According to GAM, an iridium atom occupying a vanadium lattice site in TiAl3-type Pt3V (dopant: Ir, 12.5%) has an average DOS within approximately ±0.4 eV of the Fermi level of 1.013 states/eV per atom, an electron spin polarization in an energy window around EF of 28.05 %, a net spin magnetisation per cell of 4.707 μB and a largest atomic spin magnetic moment of 1.301 μB.